Computed values

* low-density amorphous InGaZnO4 (5.53 g/cm³), In atom (with a share of the trapped electrons; neighbours O at 2.14, 2.21, 2.23 and 2.29 Å; nearest metal Zn at 2.57 Å; 1.68 Å from the defect) at an O vacancy (charge 0; the missing O was bonded to 3 In and 1 Zn; nearest metals In at 1.7 Å, Zn at 2.0 Å, In at 2.5 Å, In at 2.9 Å and In at 2.9 Å): r2SCAN ΔSCF (remark: not checked against measurements; a learned potential made the glass) In 3d core-level shift (CLS) from the mean In binding energy in the pristine film -0.62 eV